Calculated properties

hydrogen loss from adsorbed HCOOH (HCOOH* → COOH* + H*) on the Ir(111) slab carrying 1.9 preadsorbed C5H4Me groups per nm², slab area 1.61 × 10⁻¹⁴ cm² per cell / rev-vdW-DF2 (remark: this method missed its lab check on clean surfaces' barriers; any barrier to entering the layer is left out) / energy of the transition state relative to the gas-phase reactant: -0.25 eV
HCHO* → HCO* + H* step on the (111) facet of Rh precovered with 1.3 hfac per nm², 1.57 nm² cell, hfac: hexafluoroacetylacetonate / optB88-vdW//rev-vdW-DF2 (remark: the same calculation in rev-vdW-DF2 missed its lab check on clean surfaces' barriers; any barrier to entering the layer is left out) / energy of the transition state relative to the gas-phase reactant: -0.99 eV
reaction chd* → cyclo[CH2CHCHCHCHCH]* + H* on Mo(110) precovered with 1.1 PhMe per nm², 1.75 nm² cell, chd: 1,3-cyclohexadiene / optB88-vdW//rev-vdW-DF2 (remark: the same calculation in rev-vdW-DF2 missed its lab check on clean surfaces' barriers; any barrier to entering the layer is left out) / energy of the transition state relative to the gas-phase reactant: -2.12 eV
HCOOH* dissociation into CHOH* + O* on the Ru(0001) surface at an acac coverage of 2.5 nm⁻², 1.59 nm² cell, acac: acetylacetonate / RPBE//rev-vdW-DF2 (remark: any barrier to entering the layer is left out) / energy of the transition state relative to the gas-phase reactant: 1.00 eV